DFT results

Calculations on hexagonal nickel(II) telluride (-2% uniaxial strain along [0001]) with PET-OMat-S (machine-learned potential) (remark: without LO-TO splitting) yield a maximum zone-center phonon frequency (no LO-TO splitting) of 214 cm^-1.